* Tl₄RbCl₅ in R3̄m: r²SCAN+rVV10 mass per unit volume 6.48 g/cm^3, E_hull (compound itself excluded from the hull) 1 meV per atom, cohesive energy 3.11 eV atom⁻¹
* HfGeO4 in I41/amd: DFT-PBE mass per unit volume 7.29 g/cm^3, E_hull (compound itself excluded from the hull) 2 meV per atom, cohesive energy 6.31 eV atom⁻¹